First-principles data

According to r²SCAN, Al-terminated C15 Al2Sc(100) with a flat, clean surface (minimal surface repeat unit) (remark: not checked against measurements) has a probability of electron reflection into another band of 0.26.

According to r²SCAN, uncoated, contaminant-free fcc Ir(332) with an atomically flat surface (minimal surface repeat unit) (remark: not checked against measurements) has a probability of electron reflection into another band of 0.41.

According to r²SCAN, Si-terminated C49 TiSi2(110) with a flat, clean surface (cut with its top layer 0.40 Å above the next (Si) layer, primitive surface cell) (remark: not checked against measurements) has a probability of electron reflection into another band of 0.12.

At the r²SCAN level, CsCl-type RuSi(110) with a flat, clean surface (primitive surface cell) (remark: not checked against measurements) shows a probability of electron reflection into another band of 0.15.

According to r²SCAN, Al/Zr-terminated D023 Al3Zr(110) with a flat, clean surface (primitive surface cell) (remark: not checked against measurements) has a probability of electron reflection into another band of 0.26.

At the r²SCAN level, Si-terminated A15 Mo3Si(110) with a flat, clean surface (minimal surface repeat unit) (remark: not checked against measurements) shows a probability of electron reflection into another band of 0.34.

According to r²SCAN, RuAl (CsCl-type) (110) plane, no roughness or adsorbates (minimal surface repeat unit) (remark: not checked against measurements) has a probability of electron reflection into another band of 0.29.

According to r²SCAN, Y-terminated D019 Al3Y(10-10) with a flat, clean surface (termination with the outermost layer 0.24 Å above the (Al) layer beneath it, primitive surface unit cell) (remark: not checked against measurements) has a probability of electron reflection into another band of 0.05.

According to r²SCAN, atomically smooth, adsorbate-free Al-terminated AuAl(001) in the P21/m structure (cut with its top layer 1.02 Å above the next (Au) layer, primitive surface cell, cell with β = 92°) (remark: not checked against measurements) has a probability of electron reflection into another band of 0.28.

At the r²SCAN level, Al-terminated Ru2Al3(101) surface, Os2Al3 structure type, atomically flat and clean (termination with the outermost layer 0.60 Å above the (Ru) layer beneath it, primitive surface unit cell) (remark: not checked against measurements) shows a probability of electron reflection into another band of 0.34.

At the r²SCAN level, Al-terminated CsCl-type NiAl(100) with a flat, clean surface (primitive surface cell) (remark: not checked against measurements) shows a probability of electron reflection into another band of 0.00.

At the r²SCAN level, Al/Ti-terminated D022 Al3Ti(001) with a flat, clean surface (minimal surface repeat unit) (remark: not checked against measurements) shows a probability of electron reflection into another band of 0.04.